Calculated properties

compound  space group  case  functional  DOS near E_F (about ±0.2 eV) [states/eV per atom]
Pt₅MoV₄(110) surface  P4/mmm  7.6 Å thick  r2SCAN  1.083